Simulation summary

amorphous HfO2 with 6.7 OH per nm², reaction O-H* + HfCp(OMe)3 → O-Hf(C5H5)(OMe)2* + MeOH (HfCp(OMe)3 = (cyclopentadienyl)trimethoxohafnium) at a full inhibitor layer of butanethiol (bound by BuSH + OH* → C4H9S* + H2O; 3.3 per nm²), less one molecule per cell,, 1.19 nm² cell / r2SCAN+rVV10 (remark: one patch of a glass that a learned potential made) / partial charge of the reacting H atom at the transition state from Bader analysis: 0.63 e / partial charge of the reacting Hf atom at the transition state from Bader analysis: 2.57 e